DFT results

Q: What does PBEsol+U give for Cd₃ZnSTe₃ (space group R3m, no. 160)?
A: The CBM effective mass is 0.07 m0.

Q: What does PET-MAD-S 1.6+D3(BJ) (machine-learned potential) give for BaSe₂S (space group Cc, no. 9) (remark: doubtful: it relaxed to a cell whose proportions differ from the given one's by over 8%)?
A: The ΔHf is -1.18 eV atom⁻¹.